Computed values

LDA run on RuIrCo in P3m1 finished: magnetization M = 0.46 Bohr magnetons per atom